DFT results

crystal  space group  theory  result
Hf3NbN4 (hafnium niobium nitride)  Pm-3m  DFT (PBEsol)  density 12.74 g cm⁻³; average nearest-neighbor distance 2.234 Å; unit-cell parameter a 4.468 Å; mean interatomic distance between hafnium and its 6 nearest neighbouring atoms 2.234 Å; mean interatomic distance between niobium and its 6 nearest neighbouring atoms 2.234 Å
FeCoNi4B6  Cm  DFT (PBE)  density 7.172 g cm⁻³; average nearest-neighbor distance 1.949 Å; unit-cell parameter a 7.319 Å; unit-cell edge length b 2.909 Å; cell parameter along the c axis 9.015 Å; lattice parameter β (conventional cell) 90.05 deg
InAlO3 (indium aluminum oxide)  R-3c  DFT (PBE)  density 5.104 g cm⁻³; average nearest-neighbor distance 1.827 Å; unit-cell parameter a 5.338 Å; cell parameter along the c axis 15.02 Å; mean interatomic distance between aluminum and its 3 nearest neighbouring atoms 1.736 Å
HfZnGa intermetallic  P-62m  DFT (PBEsol)  density 10.55 g cm⁻³; average nearest-neighbor distance 2.629 Å; unit-cell parameter a 7.296 Å; cell parameter along the c axis 3.211 Å; mean interatomic distance between zinc and its 9 nearest neighbouring atoms 2.722 Å
ordered Sn0.25Si0.75C  P-43m  DFT (PBEsol)  density 4.505 g cm⁻³; average nearest-neighbor distance 1.939 Å; unit-cell parameter a 4.523 Å; mean interatomic distance between silicon and its 4 nearest neighbouring atoms 1.915 Å; mean interatomic distance between tin and its 4 nearest neighbouring atoms 2.104 Å
SiGe5C6  P31m  DFT (PBEsol)  density 5.521 g cm⁻³; average nearest-neighbor distance 1.936 Å; unit-cell parameter a 5.532 Å; cell parameter along the c axis 5.257 Å; mean interatomic distance between silicon and its 4 nearest neighbouring atoms 1.893 Å; mean interatomic distance between germanium and its 4 nearest neighbouring atoms 1.975 Å
ordered In0.5Ga0.5Sb0.5P0.5  I212121  DFT (PBEsol)  density 5.256 g cm⁻³; average nearest-neighbor distance 2.498 Å; unit-cell parameter a 5.964 Å; unit-cell edge length b 5.987 Å; cell parameter along the c axis 11.94 Å; mean interatomic distance between antimony and its 4 nearest neighbouring atoms 2.719 Å
Li4Na3AgS4 (lithium sodium silver sulfide)  P-43m  DFT (PBE)  density 2.377 g cm⁻³; average nearest-neighbor distance 2.653 Å; unit-cell parameter a 6.149 Å; mean interatomic distance between silver and its 4 nearest neighbouring atoms 2.633 Å; mean interatomic distance between sodium and its 4 nearest neighbouring atoms 2.672 Å
ordered HgAl1.5In0.5Te4  C2  DFT (PBEsol)  density 5.916 g cm⁻³; average nearest-neighbor distance 2.674 Å; unit-cell parameter a 8.751 Å; unit-cell edge length b 11.84 Å; cell parameter along the c axis 8.762 Å; lattice parameter β (conventional cell) 90.04 deg
Ta2Mo2S5Se3  Pm  PBE+D3(BJ)  density 6.917 g cm⁻³; average nearest-neighbor distance 2.454 Å; unit-cell parameter a 5.676 Å; unit-cell edge length b 3.281 Å; cell parameter along the c axis 12.26 Å; lattice parameter β (conventional cell) 90.73 deg
Pb2SnGeCl8  P2/m  DFT (PBE)  density 4.440 g cm⁻³; average nearest-neighbor distance 2.935 Å; unit-cell parameter a 8.459 Å; unit-cell edge length b 4.921 Å; cell parameter along the c axis 8.492 Å; lattice parameter β (conventional cell) 109.8 deg
ordered PdCd0.5Hg1.5Al  Pm  DFT (PBEsol)  density 10.89 g cm⁻³; average nearest-neighbor distance 2.642 Å; unit-cell parameter a 6.496 Å; unit-cell edge length b 3.435 Å; cell parameter along the c axis 6.720 Å; lattice parameter β (conventional cell) 94.44 deg
In6SSe3Te2  Cm  PBE+D3(BJ)  density 5.434 g cm⁻³; average nearest-neighbor distance 2.657 Å; unit-cell parameter a 7.112 Å; unit-cell edge length b 12.31 Å; cell parameter along the c axis 8.782 Å; lattice parameter β (conventional cell) 105.4 deg
Au3PS3  R3c  DFT (PBEsol)  density 8.372 g cm⁻³; average nearest-neighbor distance 2.235 Å; unit-cell parameter a 10.49 Å; cell parameter along the c axis 8.974 Å; mean interatomic distance between phosphorus and its 3 nearest neighbouring atoms 2.187 Å
ordered Al0.5In0.5P0.5As0.5  Cm  DFT (PBE)  density 4.160 g cm⁻³; average nearest-neighbor distance 2.464 Å; unit-cell parameter a 7.143 Å; unit-cell edge length b 12.38 Å; cell parameter along the c axis 7.101 Å; lattice parameter β (conventional cell) 109.2 deg
Ca3CdF8 (calcium cadmium fluoride)  Pm-3m  DFT (PBE)  density 3.828 g cm⁻³; average nearest-neighbor distance 2.383 Å; unit-cell parameter a 5.505 Å; mean interatomic distance between calcium and its 8 nearest neighbouring atoms 2.383 Å; mean interatomic distance between cadmium and its 8 nearest neighbouring atoms 2.386 Å
Pd2Pt2Cd8Mg3Zn  Fmm2  DFT (PBE)  density 9.157 g cm⁻³; average nearest-neighbor distance 2.844 Å; unit-cell parameter a 6.202 Å; unit-cell edge length b 9.350 Å; cell parameter along the c axis 20.52 Å; mean interatomic distance between zinc and its 12 nearest neighbouring atoms 2.954 Å
ordered In0.5Al0.25Ga0.25S0.375Se0.625  Pm  PBE+D3(BJ)  density 4.600 g cm⁻³; average nearest-neighbor distance 2.462 Å; unit-cell parameter a 6.626 Å; unit-cell edge length b 3.819 Å; cell parameter along the c axis 16.32 Å; lattice parameter β (conventional cell) 90.29 deg
TiVNb2O8 (titanium vanadium niobium oxide)  C222  DFT (PBEsol)  density 4.740 g cm⁻³; average nearest-neighbor distance 1.971 Å; unit-cell parameter a 5.505 Å; unit-cell edge length b 9.535 Å; cell parameter along the c axis 5.508 Å; mean interatomic distance between vanadium and its 6 nearest neighbouring atoms 2.017 Å
ordered Al0.375In0.375Ga0.25P0.75As0.25  P1  r2SCAN meta-GGA  density 4.080 g cm⁻³; average nearest-neighbor distance 2.412 Å; unit-cell parameter a 7.708 Å; unit-cell edge length b 7.716 Å; cell parameter along the c axis 8.014 Å; mean interatomic distance between indium and its 4 nearest neighbouring atoms 2.552 Å
ordered AgInSe0.5S1.5  C2  DFT (PBE)  density 4.937 g cm⁻³; average nearest-neighbor distance 2.540 Å; unit-cell parameter a 13.06 Å; unit-cell edge length b 5.961 Å; cell parameter along the c axis 6.018 Å; lattice parameter β (conventional cell) 117.1 deg
ordered In0.5Ga0.5Sb0.75P0.25  R3m  DFT (PBE)  density 5.178 g cm⁻³; average nearest-neighbor distance 2.627 Å; unit-cell parameter a 4.432 Å; cell parameter along the c axis 43.28 Å; mean interatomic distance between phosphorus and its 4 nearest neighbouring atoms 2.596 Å; mean interatomic distance between antimony and its 4 nearest neighbouring atoms 2.753 Å
ordered Al0.75Ga0.25P0.25As0.5Sb0.25  Cm  DFT (PBE)  density 3.854 g cm⁻³; average nearest-neighbor distance 2.472 Å; unit-cell parameter a 8.203 Å; unit-cell edge length b 8.213 Å; cell parameter along the c axis 5.797 Å; lattice parameter β (conventional cell) 90.08 deg
Na3PSe4 (sodium tetraselenophosphate)  P-421c  DFT (PBEsol)  density 3.641 g cm⁻³; average nearest-neighbor distance 2.499 Å; unit-cell parameter a 7.222 Å; cell parameter along the c axis 7.273 Å; mean interatomic distance between phosphorus and its 4 nearest neighbouring atoms 2.231 Å